adsorbate-free Pt(111), surface Pt atom (bonded to 9 Pt, and to N and Hf of the adsorbate; 0.3 Å above the adsorbate-free surface's top heavy atom) beside the adsorbed product of the step Hf(NMe2)4 → Hf(NMe2)3* + NMe2*, coverage 0.94 per nm²
functional: r²SCAN on r²SCAN+rVV10 geometries
remark: the program warned about the relaxation's electronic state; the product may have lower forms
Bader charge of Pt (ground state): 0.06 e
Bader charge of Pt (with the core hole, counting its charge): 0.10 e

bromine-passivated Ge(100)-2×1 surface with one bromine atom on each dimer atom, etch step (*Ge)2(*GeBr)GeBr + H2O(g) → (*Ge)2GeBr(OH) + *GeHBr (H2O breaking the Ge-Ge dimer bond), 1.28 nm² cell
functional: HSE06-D3(BJ)//r²SCAN+rVV10 with a ωB97M-V cluster correction
remark: not checked against measurements
adsorption energy before reaction (negative if bound): -0.46 eV
reaction energy (from the separated reactants to the product): 1.00 eV

otherwise H-covered 4H-SiC(0001), reaction Si2H6(g) → SiH3* + SiH3* (dissociative adsorption) at two neighbouring top atoms (bare Si and bare Si), 0.98 nm² cell
functional: r²SCAN+rVV10
remark: its electronic state is in doubt
zero-point correction to the reaction energy (from the separated reactants to the product): 0.10 eV

product complex of the gas-phase protolysis Ir(Me-amd)(CO)2 + HCl → IrCl(CO)2 + HMe-amd, singlet; HMe-amd: N,N'-dimethylacetamidine, Me-amd: N,N'-dimethylacetamidinate
functional: ωB97X-D3(BJ)
Ir-N distance (bond that the reaction breaks): 2.10 Å
Ir-N Mayer bond order (bond that the reaction breaks): 0.47
H-Cl distance (bond that the reaction breaks): 3.07 Å
H-Cl Mayer bond order (bond that the reaction breaks): 0.00
Ir-Cl distance (bond that the reaction forms): 2.34 Å
Ir-Cl Mayer bond order (bond that the reaction forms): 0.74